crystal & space group & method & result \\
\hline
Rh4Zn2SnSi & P4/mmm & r2SCAN & ρλ figure of merit along the worst transport axis 16.7 ×10⁻¹⁶ Ω m² \\
LaMg8Ag4 & I4/mmm & r2SCAN & ρλ figure of merit along the worst transport axis 16.2 ×10⁻¹⁶ Ω m² \\
La3Mg4Ir4 & Immm & r2SCAN & ρλ figure of merit along the worst transport axis 31.3 ×10⁻¹⁶ Ω m² \\
Ti3FeN & Cmcm & r2SCAN & ρλ figure of merit along the worst transport axis 79.8 ×10⁻¹⁶ Ω m² \\
ordered Hf0.5Ti0.5As0.5P0.5 & P-6m2 & r2SCAN & ρλ figure of merit along the worst transport axis 45.8 ×10⁻¹⁶ Ω m² \\
MgPtGa & P6_3/mmc & r2SCAN & ρλ figure of merit along the worst transport axis 12.4 ×10⁻¹⁶ Ω m² \\
La2IrGa3 & Cm & r2SCAN & ρλ figure of merit along the worst transport axis 35.4 ×10⁻¹⁶ Ω m² \\
Ca2Fe2Ni15 & R-3m & r2SCAN & ρλ figure of merit along the worst transport axis 16.3 ×10⁻¹⁶ Ω m²; spin polarization of the current 65 % \\
PtAu2In6 & Immm & r2SCAN & ρλ figure of merit along the worst transport axis 12.4 ×10⁻¹⁶ Ω m² \\
CaMg8Ir4 & I4/mmm & r2SCAN & ρλ figure of merit along the worst transport axis 22.8 ×10⁻¹⁶ Ω m² \\
SrTiRhP2 & I-4m2 & r2SCAN & ρλ figure of merit along the worst transport axis 77.9 ×10⁻¹⁶ Ω m² \\
Ni3IrGe2 & Pmc2_1 & r2SCAN & ρλ figure of merit along the worst transport axis 55.1 ×10⁻¹⁶ Ω m² \\
Sc2PdIn8 & P4/mmm & r2SCAN & ρλ figure of merit along the worst transport axis 27.7 ×10⁻¹⁶ Ω m² \\
Y5CuAg4 & P4/mmm & r2SCAN & ρλ figure of merit along the worst transport axis 18.1 ×10⁻¹⁶ Ω m² \\
Hf2Ni3Cu4 & C2/m & r2SCAN & ρλ figure of merit along the worst transport axis 25.2 ×10⁻¹⁶ Ω m² \\
Zr6CoPt2 & Amm2 & r2SCAN & ρλ figure of merit along the worst transport axis 33.1 ×10⁻¹⁶ Ω m² \\
Rb2HgBr & Cmcm & r²SCAN+rVV10 & ρλ figure of merit along the worst transport axis 391 ×10⁻¹⁶ Ω m² \\
Nb10Ge7 & P-31m & r2SCAN & ρλ figure of merit along the worst transport axis 23.4 ×10⁻¹⁶ Ω m² \\
La2RhGe3 & Fmmm & r2SCAN & ρλ figure of merit along the worst transport axis 66.6 ×10⁻¹⁶ Ω m² \\
Fe2PdPt8 & C2/m & r2SCAN & ρλ figure of merit along the worst transport axis 17.6 ×10⁻¹⁶ Ω m²; spin polarization of the current 30 % \\
Sc4Pd3Pt & R-3m & r2SCAN & ρλ figure of merit along the worst transport axis 9.64 ×10⁻¹⁶ Ω m² \\
Y4Mg3Cu2 & C2/m & r2SCAN & ρλ figure of merit along the worst transport axis 33.4 ×10⁻¹⁶ Ω m² \\
BaAg3Al2 & Cmcm & r2SCAN & ρλ figure of merit along the worst transport axis 26.5 ×10⁻¹⁶ Ω m² \\
La2Ni3InGe4 & P-4m2 & r2SCAN & ρλ figure of merit along the worst transport axis 41.5 ×10⁻¹⁶ Ω m² \\
Mg5Au2Ge & Pbam & r2SCAN & ρλ figure of merit along the worst transport axis 21.9 ×10⁻¹⁶ Ω m² \\
Mg2Pd3Ag2 & R-3m & r2SCAN & ρλ figure of merit along the worst transport axis 15.4 ×10⁻¹⁶ Ω m² \\
La3Mg4Ge4 & Immm & r2SCAN & ρλ figure of merit along the worst transport axis 39.1 ×10⁻¹⁶ Ω m² \\
PdGa6Ge2 & P-62m & r2SCAN & ρλ figure of merit along the worst transport axis 12.9 ×10⁻¹⁶ Ω m² \\
Ca2ZrPt4Ga3 & P-4m2 & r2SCAN & ρλ figure of merit along the worst transport axis 59.5 ×10⁻¹⁶ Ω m² \\
HfPd14Cu & P4/mmm & r2SCAN & ρλ figure of merit along the worst transport axis 12.5 ×10⁻¹⁶ Ω m² \\
Zr2Ni2Cu & P4/mbm & r2SCAN & ρλ figure of merit along the worst transport axis 13.6 ×10⁻¹⁶ Ω m² \\
Cu2Sb & C2/m & r²SCAN+rVV10 & ρλ figure of merit along the worst transport axis 15.8 ×10⁻¹⁶ Ω m² \\